Simulation summary

- the aqueous cleavage of the Si-Si bond of Si(OH)-Si at a corner of a ten-atom cage cut from silicon and capped with H, as on a (111) face (a cluster model of silicon) by OH⁻, 3 further explicit waters, etchant at 1 mol/L, associative path: LC-ωPBE-D3(BJ)/SMD//B3LYP-D4 (remark: this method missed its lab check; the change with temperature is unreliable) log10 of the Eyring rate per bond in s⁻¹ (80 °C, 1 mol/L of etchant) 3.3
- hexagonal lanthanum oxide, N_O-V_O, charge 0, at a 4-fold site of O and a 6-fold site of O, Cs symmetry, local vibrational mode: the only one: r²SCAN (remark: may lie within the host's longitudinal optical band) share of the mode's kinetic energy (on the defect's N) 0.61, angle of the motion from the c axis (for the defect's N) 89 degrees
- cubic strontium titanate in Pm-3m, point defect Re_Ti: HSE06 (remark: spin-orbit coupling matters here, and is left out; a less sure level; less sure for a partly filled d or f shell; the host's gap is unsure) transition level above valence band (+3/+2) 2.05 eV, transition level below conduction band (+3/+2) 1.28 eV
- amorphous oxide with a metal composition of In:Ga:Zn = 5:1:3, O atom (bonded to 1 Ga and 2 Zn; 2.95 Å from the defect) at an O vacancy holding two H (charge +2; as one H on metal and a hydroxyl; the missing O was bonded to 2 In, 1 Ga and 1 Zn; nearest metals In at 2.2 Å, Zn at 2.2 Å, In at 2.3 Å, Ga at 2.3 Å and In at 3.4 Å): r²SCAN (remark: not checked against measurements; a learned potential made the glass; without the cell's charged background, about 0.2 eV higher per unit of positive charge; with the core hole its sign may differ) initial-state O 1s binding-energy shift (relative to its element's mean in the defect-free film) -0.19 eV, initial-state O 1s binding-energy shift (relative to the same atom without the defect) 0.28 eV
- H-passivated 2×1 Si(100) surface with each dimer atom capped by a single H, one impact of a neutral 50 eV Ar atom, impact at θi = 55°, aimed 1.74 Å off H lying 1.4 Å above the top and 0.54 Å off H lying 1.4 Å above the top, slab held at 0 K, depths counted downward from the highest host atom, negative above it: r²SCAN molecular dynamics (remark: one trajectory, not a mean) kinetic energy of the projectile (at 0.8 fs) 50.00 eV, kinetic energy of the projectile (at 5 fs) 49.94 eV, kinetic energy of the projectile (at 9.2 fs) 49.67 eV, kinetic energy of the projectile (at 13.4 fs) 49.22 eV, kinetic energy of the projectile (at 17.6 fs) 48.96 eV, kinetic energy of the projectile (at 21.9 fs) 48.88 eV
- In2O3 in the amorphous state, O atom (bonded to 4 In at 2.12 to 2.23 Å) (the lower in coupling of 2 such), no defects, quench #7: r²SCAN with semicore states (remark: such values missed their lab check; a learned potential made the glass) quadrupole coupling C_Q of ¹⁷O -1.81 MHz
- reaction Al(EtCp)(CH3)2* → Al(EtCp)(CH3)* + CH3* on Al-terminated Ni2Al3(10-11): harmonic transition-state theory on optB88-vdW//rev-vdW-DF2 (remark: the same calculation in rev-vdW-DF2 missed its lab check on barriers; the saddle has no imaginary mode on a rigid slab; the saddle is mainly another motion than the bond's breaking; further bonds break past the saddle) log10 of the reaction probability per collision from the gas (300 °C) 0.0
- Ta4N5 in I4/m, interstitial Cd: optB86b-vdW on r²SCAN geometries (remark: not checked against measurements) solution energy (against bulk Cd) 4.30 eV
- Ru(acac)3* → Ru(acac)2* + acac* on B-precovered Ru(10-15) (10.6 B/nm²), 1.69 nm² cell, acac: acetylacetonate: optB88-vdW//rev-vdW-DF2 (remark: the same calculation in rev-vdW-DF2 missed its lab check on clean surfaces' barriers; the surface itself rearranges; the program warned about an electronic state; the search may have missed a lower arrangement of the layer; DFT didn't follow the whole path) activation barrier from the adsorbed reactant 0.68 eV
- Cl-covered Ge(110), reaction GeCl2(g) + Cl* → GeCl3* (insertion in a surface bond) at a surface Ge atom, 1.36 nm² cell: RPBE//r²SCAN+rVV10 (remark: not checked against measurements; includes the strain of a crowded layer) adsorption energy before reaction (negative if bound) 0.14 eV, reaction energy (from the separated reactants to the product) 1.98 eV
- bare α-Fe2O3(01-12), top Fe atom (originally bonded to 5 O) carrying 1 OCH3 (the surface has 1 H on its O atoms), 1.35 nm² cell: r²SCAN+rVV10 Bader charge of the Fe atom 1.82 e, total Bader charge of the ligands -0.60 e, outward displacement of the Fe atom 0.31 Å, length of the Fe atom's shortest bond to the surface 1.89 Å, number of the Fe atom's remaining bonds to the surface 5
- α-cristobalite SiO2(101) with 4.9 single silanols per nm², reaction O-H* + SiCl4 + MeNH2 → O-SiCl3* + MeNH2·HCl (first ligand exchange), 1.63 nm² cell: HSE06-D3(BJ)//r²SCAN+rVV10 with a ωB97M-V cluster correction (remark: r2SCAN+rVV10 missed its lab check on barriers) activation barrier (from the adsorbed state) 0.51 eV, transition-state energy (relative to the separated reactants) -0.87 eV, reverse barrier (from the adsorbed products) 1.73 eV, overall barrier (largest rise from any state to a later one, desorption included) 1.69 eV
- hafnon (hafnium silicate), F_O-N_O, charge -1, spin 1/2, about Cs symmetry, nucleus: F with 2 Hf at 2.04 to 2.29 Å, part of the defect, 2.57 Å from the atom with the most spin: HSE06 (remark: this charge is never the stable one) net spin on the atom (in its Voronoi cell) 0.000 electrons
- diamond (carbon), O_C-Sn_C, charge +1, spin 1/2, about Cs symmetry, nucleus: C with 4 C at 1.53 to 1.55 Å, 2.35 Å from the atom with the most spin: r²SCAN on HSE06 geometries net spin on the atom (in its Voronoi cell) 0.024 electrons
- gas-phase reaction between SiCl(CH3)3 and SiF2 yielding the insertion product CH3Si(CH3)2SiClF2: transition-state theory with Eckart tunneling on ωB97M-V//ωB97X-D3(BJ) (remark: this method missed its lab check on rates; may be far slower at low pressure) log10 of the reaction probability per collision (100 °C, high-pressure limit) -16.0, log10 of the reaction probability per collision (200 °C, high-pressure limit) -13.8, log10 of the reaction probability per collision (300 °C, high-pressure limit) -12.3, log10 of the reaction probability per collision (400 °C, high-pressure limit) -11.3
- surface reaction N2H4(ads) → NH2NH(ads) + H(ads) on Mo(110) precovered with 2.3 ethylcyclopentadienyl groups per nm², 1.75 nm² of surface per periodic cell: harmonic transition-state theory on r²SCAN+rVV10//rev-vdW-DF2 (remark: the same calculation in rev-vdW-DF2 missed its lab check on clean surfaces' barriers) log10 of the forward rate constant in s⁻¹ (200 °C) 9.4, log10 of the forward rate constant in s⁻¹ (300 °C) 10.0, log10 of the forward rate constant in s⁻¹ (400 °C) 10.5, log10 of the backward rate constant in s⁻¹ (300 °C, per site at unit coverages) -3.3
- InGaZnO4 (IGZO) in P2/m, Ga_Zn-V_In, ordered cation arrangement, at the In site with 6 O nearest neighbours, mean distance 2.19 Å, net magnetization 2 μB in charge state +2 and 1 μB in charge state +1: r²SCAN (remark: the same atoms are lower as another defect; one charge would lose its carrier to a band; such energies were too low in their lab check) vertical emission energy if radiative (electron capture at charge +2) 1.35 eV, vertical photoionization energy (hole release from charge +2) 0.44 eV
- Si on Zn's site with added H near the interface of amorphous Al2O3 on ZnO(11-20), depth in ZnO = 2.4 Å, relative to interface 1: r²SCAN (remark: one site in one model; not checked against measurements) binding energy (positive if bound) relative to interstitial H 5.5 Å into the ZnO (Fermi level at the VBM of ZnO) 0.04 eV, binding energy (positive if bound) relative to interstitial H 5.5 Å into the ZnO (Fermi level at mid-gap of ZnO) 0.04 eV, binding energy (positive if bound) relative to interstitial H 5.5 Å into the ZnO (Fermi level at the CBM of ZnO) 0.04 eV
- 4H-silicon carbide, point defect Be_Si, 4H polytype, charge -1, spin 1/2, on the hexagonal site of Si, about Cs symmetry, nucleus: Si with 4 C at 1.86 to 1.90 Å, 1.86 Å from the atom with the most spin: DD-PBE0 on HSE06 geometries (remark: the isotropic part lacks core polarization) isotropic ²⁹Si hyperfine coupling a 22.4 MHz, axial ²⁹Si hyperfine coupling b (A∥ = a + 2b) 0.46 MHz
- NbN (niobium nitride) in Fm-3m, under uniaxial tension along [210], all other stress components relaxed: RPBE (remark: in r2SCAN the structure is unstable, or nearly so, even before it's strained) true tensile stress (at 1% tensile strain) 2.76 GPa, true tensile stress (at 2.5% tensile strain) 7.09 GPa, true tensile stress (at 5% tensile strain) 12.3 GPa, true tensile stress (at 6.2% tensile strain) 14.1 GPa, true tensile stress (at 6.6% tensile strain) 14.4 GPa, true tensile stress (at 7% tensile strain) 14.3 GPa
- reaction HfHCpN* → HfHN* + (Cp)* on Hf/N-terminated HfN(100): optB88-vdW//rev-vdW-DF2 (remark: the same calculation in rev-vdW-DF2 missed its lab check; DFT didn't follow the whole path) activation barrier from the adsorbed reactant 1.49 eV
- h-boron nitride in P6_3/mmc, C_B-V_B, at the experimental lattice parameters, charge state -2: r²SCAN (remark: such values missed their lab check, which had only other elements) initial-state B 1s binding-energy shift from the perfect crystal (one atom 4.2 Å from the defect's centre) -1.03 eV
- free-standing defect-free H-phase WSe2 monolayer with one In adatom, at 4% biaxial tensile strain, saddle-point geometry for through-sheet diffusion: r²SCAN+rVV10 deformation energy of the sheet 4.88 eV
- Al_Si defect near the interface of Si3N4 with the polar faces of Al0.25Ga0.75N, a-Si3N4, 1.7 Å from interface 1 on metal-polar Al0.25Ga0.75N(0001), site with 4 N neighbours: r²SCAN (remark: one site in one model; involves a charge at which the stack's own anions bond to each other; the same calculation in HSE06 missed its lab check) effective correlation energy U (charge 0) 0.80 eV
- monoclinic zirconia in P2_1/c, C_O-Sc_Zr, charge +1, spin 1, on the O site with 3 Zr at a mean 2.09 Å, about C1 symmetry, nucleus: C with 1 O at 1.31 Å, 1 Sc at 2.37 Å and 3 Zr at 2.37 to 2.83 Å, part of the defect and with the most spin: PBEsol on HSE06 geometries isotropic ¹³C hyperfine coupling a 47.2 MHz, axial ¹³C hyperfine coupling b (A∥ = a + 2b) -27.0 MHz, net spin on the atom (in its Voronoi cell) 1.083 electrons
- ZrSi2 (zirconium disilicide) in Cmcm, S at a vacancy trap on the Zr sublattice, S next to 2 Si and 5 Zr, displaced Si neighbours, energy includes creating the vacancy, S referred to S2(g), removed Zr to pure Zr: RPBE on rescaled r²SCAN geometries (remark: not checked against measurements) solution energy (without zero-point energy) 3.90 eV, solution energy (with zero-point energy from r2SCAN) 3.92 eV
- GaN (gallium nitride), Ca_Ga-H_i, global-minimum configuration found for each charge state: HSE06 (remark: not checked against measurements) transition level above the valence band top at a hydrostatic volume change of -1.5% (+1/0) 0.042 eV, transition level above the valence band top at a hydrostatic volume change of +1.5% (+1/0) 0.073 eV, transition level above the valence band top at -1% strain under uniaxial stress along [100] in the most favourable orientation (+1/0) 0.009 eV, transition level above the valence band top at +1% strain under uniaxial stress along [100] in the most favourable orientation (+1/0) 0.033 eV
- elementary step SiH2I2* → SiH2I* + I* on the Si termination of NbSi2(10-12) at 16.9 nm⁻² Nb precoverage, 1.53 nm² of surface per periodic cell: harmonic transition-state theory on optB88-vdW//rev-vdW-DF2 (remark: the same calculation in rev-vdW-DF2 missed its lab check on clean surfaces' barriers; the surface itself rearranges; the layer rearranges into a lower form than its reference; an adsorbed state may be short-lived; the layer has a lower arrangement that the search missed; the layer is metastable; no saddle, as the path falls straight to the products; may be too fast, as any rise to the separated fragments isn't counted; a reactant or product has no intact minimum; further bonds break past the saddle) log10 of the backward rate constant in s⁻¹ (300 °C, per site at unit coverages) -16.9
- amorphous ternary oxide containing indium and gallium in a mole ratio of 1 to 5, Ga atom (neighbours O at 1.84, 1.85 and 1.89 Å; H at 1.57 Å; nearest metal Ga at 2.95 Å; 1.57 Å from the defect) at an O vacancy holding one H (charge -1; as H on metal; the missing O was bonded to 3 Ga; nearest metals Ga at 1.4 Å, Ga at 1.9 Å, Ga at 2.0 Å, Ga at 3.2 Å and Ga at 3.5 Å): r²SCAN (remark: not checked against measurements; a learned potential made the glass; metals trap two of the electrons, and in HSE06 such forms are almost never as stable as charge +1; without the cell's charged background, about 0.2 eV higher per unit of positive charge; with the core hole its sign may differ) initial-state Ga 1s binding-energy shift (relative to its element's mean in the defect-free film) -0.22 eV, initial-state Ga 1s binding-energy shift (relative to the same atom without the defect) -0.13 eV
- 3-atom silver cluster supported on monolayer SnS2 in the 1T phase, lowest-energy structure found, unreacted with the surface: rev-vdW-DF2 (remark: the same calculation in r2SCAN+rVV10 missed its lab check) binding energy per atom against isolated adatoms (positive if bound) 0.12 eV, energy to detach one atom as an isolated adatom 0.70 eV, energy per atom relative to the bulk metal 0.94 eV, binding energy per atom against free atoms (positive if bound) 1.82 eV
- an extra Cl atom in amorphous Mo2C, in one cell, at the most stable site, with nearby atoms Mo 2.34, Mo 2.41, Mo 2.44, Mo 2.54, Mo 2.70, Mo 2.95, Mo 2.99 Å away, without zero-point energy: PBEsol on rescaled r²SCAN geometries (remark: not checked against measurements; the glass itself settled at a site, which makes this unsure; a most stable site has a host atom moved to another place, and a lower one may have been missed; a learned potential made the glass) solution energy at the most stable site (per atom, from Cl2 gas) 0.88 eV
- polar orthorhombic (Pca21) Hf0.75Zr0.25O2 with La on 6.25% of the cation sites and compensating vacancies on 1.56% of the O sites, σ = 0, Hf23Zr7La2O63 SQS (one configuration), lowest path found for P reversal of 32 f.u., no constraint on the path: r²SCAN+rVV10 volume per cation site (at the transition state) 33.62 Å³, calculated band gap (at the transition state) 4.2 eV